InGaZnO4 (amorphous, low density, 5.24 g/cm³), O atom (bonded to 2 In, 1 Ga and 1 Zn; 3.58 Å from the defect) at an O vacancy holding two H (charge 0; as two H on metals; the missing O was bonded to 2 Ga and 2 Zn; nearest metals Ga at 1.8 Å, Zn at 2.1 Å, Ga at 2.7 Å, Zn at 2.7 Å and Zn at 3.6 Å) by LAK on r2SCAN geometries (remark: such values missed their lab check; a learned potential made the glass; includes a lasting rearrangement of the glass) -> quadrupole coupling C_Q of ¹⁷O 2.56 MHz